Computed values

CCSD(T)//ωB97X-D3(BJ) gives the gas-phase ion-pair formation e⁻ + Hf(NH2) → Hf⁺ + NH2⁻ + e⁻ (remark: not checked against measurements; an atom's spin-orbit lowering may be too small) a thermochemical threshold energy at 0 K of 10.16 eV.

DD-PBE0 gives diffusion of the pair of substitutional Ge and a vacancy on Si sites along the Σ5 (210)[001] symmetric tilt grain boundary in diamond-cubic Si (charge state of the defect: 0) (remark: not checked against measurements) a migration barrier (along [001]) of 2.14 eV, a migration barrier (along [1-20]) of 2.18 eV, a migration barrier in the easiest direction minus the bulk's of 1.57 eV and a migration barrier in the easiest direction minus the bulk's, plus the segregation energy of -0.26 eV.

PBEsol gives a substitutional sulfur impurity (S_Co) in hcp Co (#194) a local moment on the solute of 0.1 μB and a change in the total moment from the defect of -2.0 μB.

LAK on r2SCAN geometries gives a Zn atom (neighbours O at 1.93, 1.98, 2.04 and 2.09 Å; nearest metal Ga at 2.81 Å; 4.63 Å from the defect) at an O vacancy (charge +1; the missing O was bonded to 2 Ga and 1 Zn; nearest metals Ga at 1.9 Å, Zn at 2.3 Å, Ga at 2.4 Å, Ga at 2.9 Å and Ga at 3.3 Å) in amorphous Ga-Zn mixed oxide with a molar Ga-to-Zn ratio of 2:1 (remark: a learned potential made the glass; this form is never the stable one in HSE06) a net s spin on the atom (in its PAW sphere) of 0.002 electrons, a net p spin on the atom (in its PAW sphere) of 0.000 electrons and a net d spin on the atom (in its PAW sphere) of 0.003 electrons.